First-principles data

r²SCAN+rVV10 gives a surface O atom (bonded to 2 La, and to Zr of the adsorbate; 0.2 Å below the adsorbate-free surface's top heavy atom; one of 2 alike) beside the adsorbed product of the step O-H* + O-Zr(NEtMe)3* → (O)2Zr(NEtMe)2* + HNEtMe (earlier: Zr(NEtMe)4 binds at O-H and loses NEtMe as HNEtMe) on hydroxylated h-La2O3(0001) with 10.0 OH nm⁻² (θ = 0.83 nm⁻²) (remark: one of several forms of this termination; the surface is metastable, as it has a lower form; the product may have lower forms) an O-La bond distance of 2.46 angstrom and an interatomic distance of the O-Zr bond (substrate to adsorbate) of 1.98 angstrom.